Computed values

r2SCAN+SOC predicts that NiAl (space group #191) has a density of states within about 0.2 eV of the Fermi level of 0.357 states/eV per atom.
vdW-DF2 predicts that Ba<sub>2</sub>AlSi (space group #38) has a density of states within about 0.2 eV of the Fermi level of 0.833 states/eV per atom and a mean Fermi velocity of 2.063 10⁵ m/s.
r2SCAN predicts that Ta<sub>4</sub>Nb<sub>3</sub>Ti (space group #123) has a density of states within about 0.2 eV of the Fermi level of 1.536 states/eV per atom.
AM05 predicts that Ti3InN (space group Cmmm) has a density of states within about 0.2 eV of the Fermi level of 0.720 states/eV per atom.
vdW-DF-C09 predicts that Mg<sub>4</sub>Cu<sub>3</sub>In (space group #123) has a density of states within about 0.2 eV of the Fermi level of 0.270 states/eV per atom.
N12 predicts that HfSeTe (space group #12) has a density of states within about 0.2 eV of the Fermi level of 0.132 states/eV per atom.
HSE06 predicts that Ba<sub>2</sub>Rh<sub>2</sub>Zn (space group #166) (-2.4% biaxial strain in (0001), no Poisson relaxation) (remark: doubtful) has a density of states within about 0.2 eV of the Fermi level of 0.412 states/eV per atom and an energy relative to the unstrained cell of 17.00 meV/atom.
TASK gives Zn<sub>2</sub>LaInSi (space group #107) (fixed Mg<sub>2</sub>LaInSi cell) a density of states within about 0.2 eV of the Fermi level of 0.534 states/eV per atom.
optB86b-vdW gives Nb<sub>2</sub>Ru<sub>5</sub>Ir (space group #38) a density of states within about 0.2 eV of the Fermi level of 1.292 states/eV per atom.
vdW-DF3-opt2 gives Hf<sub>2</sub>AlSi<sub>2</sub> (space group #71) (under biaxial strain of +0.8% in the (010) plane) a density of states within about 0.2 eV of the Fermi level of 0.414 states/eV per atom.
r2SCAN+SOC predicts that CoPtGe (space group #216) (fixed RhPtGe cell) has a density of states within about 0.2 eV of the Fermi level of 0.789 states/eV per atom, a largest spin moment on one atom of 1.283 μB and a largest orbital moment on one atom, in size of 0.057 μB.
r2SCAN predicts that Ga3AlP2Sb2 (space group P3m1) has a density of states within about 0.2 eV of the Fermi level of 0.024 states/eV per atom.
r2SCAN gives SrHfCu<sub>4</sub>Al<sub>2</sub> (space group #187) (fixed CaHfCu<sub>4</sub>Al<sub>2</sub> cell) a density of states within about 0.2 eV of the Fermi level of 0.454 states/eV per atom.
HSE06 predicts that Ir<sub>2</sub>CoCuAl<sub>4</sub> (space group #21) has a density of states within about 0.2 eV of the Fermi level of 0.099 states/eV per atom, a spin polarisation near the Fermi level of -66.31 % and a largest spin moment on one atom of 1.838 μB.
LDA gives LaHg<sub>3</sub>Al (space group #107) (under biaxial strain of +1% in the (001) plane) a density of states within about 0.2 eV of the Fermi level of 0.398 states/eV per atom, an energy relative to the unstrained cell of 1.256 meV/atom and a mean in-plane stress, positive in tension of 0.906 GPa.
r2SCAN gives V<sub>2</sub>Ga<sub>3</sub> (space group #12) a density of states within about 0.2 eV of the Fermi level of 0.374 states/eV per atom.
HSE03 gives PtAgCu<sub>3</sub> (space group #160) (fixed NiAgCu<sub>3</sub> cell) a density of states within about 0.2 eV of the Fermi level of 0.270 states/eV per atom.
r2SCAN+rVV10 predicts that YNi<sub>4</sub>Al (space group #65) has a density of states within about 0.2 eV of the Fermi level of 0.523 states/eV per atom.
HSE12s gives Ta3WMo2 (space group P4/mmm) a density of states within about 0.2 eV of the Fermi level of 0.635 states/eV per atom.
PBEsol+SOC predicts that AgCu<sub>2</sub>GaO<sub>4</sub> (space group #121) has a density of states within about 0.2 eV of the Fermi level of 0.479 states/eV per atom, a largest spin moment on one atom of 0.562 μB and a largest orbital moment on one atom, in size of 0.109 μB.
LDA predicts that Pt<sub>5</sub>Tl (space group #65) has a density of states within about 0.2 eV of the Fermi level of 0.960 states/eV per atom.
SOGGA predicts that CuAg (space group #191) has a density of states within about 0.2 eV of the Fermi level of 0.316 states/eV per atom, a shear modulus (Hill average) of 34.93 GPa, a Young's modulus (Hill average) of 94.85 GPa, an elastic constant C11 of 175.8 GPa, an elastic constant C12 of 101.3 GPa and an elastic constant C13 of 67.11 GPa.
MS-PBEl predicts that PdAl (space group P213) (+1.5% shear strain between [110] and [001]) has a density of states within about 0.2 eV of the Fermi level of 0.260 states/eV per atom.
HSE06 predicts that WRuCo2 (space group P4/mmm) has a density of states within about 0.2 eV of the Fermi level of 0.257 states/eV per atom, a mean Fermi velocity of 5.868 10⁵ m/s, a shear modulus (Hill average) of 190.5 GPa, a Young's modulus (Hill average) of 478.1 GPa, an elastic constant C11 of 506.9 GPa and an elastic constant C12 of 281.3 GPa.